formula; symmetry; method; result
La₂S₂Po; C2/m; r2SCAN; "mean electronic dielectric constant ε∞ 7.129; directionally averaged long-wavelength refractive index 2.670"
LiSc₂NbO₆; R3; LDA; reciprocal of the direction-averaged inverse hole effective mass 2.872 mₑ